Simulation summary

When damiaoite (PtIn2) is calculated with DFT-PBEsol (remark: not checked against measurements), the ρ₀λ product (constant mean free path approximation) is 9.42 ×10⁻¹⁶ Ω m². When the reaction O-H* + MoO2Br2 → O-MoOBr2(OH)* on amorphous SiO2 with 4.1 OH/nm² (cell footprint 1.45 nm²) is calculated with rev-vdW-DF2//r2SCAN+rVV10 (remark: r2SCAN+rVV10 missed its lab check on barriers; one patch of a glass that a learned potential made; the slab has a lower form), the activation energy Ea referenced to the adsorbed state is 0.65 eV and the transition-state level, with the zero of energy at the separated reactants is -0.18 eV. When a free-standing 0.57 nm thick (110) film of CuAl2 (I4/mcm) (5 atomic layers, both faces Al-terminated and cut 1.35 Å above the next Al layer, with 4.9 F atoms/nm² adsorbed in an ordered layer on the top face) is calculated with RPBE on rescaled r2SCAN geometries (remark: not checked against measurements), the adsorption energy per F atom relative to ½ F2 (negative = bound, no ZPE) is -4.34 eV. We ran r2SCAN+rVV10 on tetragonal (P42/nmc) HfO2 with Ce on 6.25% of the cation sites (clamped to the polar phase's (111) plane at -3% biaxial strain, in its own lowest orientation, one quasi-random Hf30Ce2O64 cell) (remark: the tetragonal cell is distorted, and is tetragonal only on average) and found that its crystal density is 10.056 g cm⁻³ and its effective polar-mode frequency is 309 cm-1.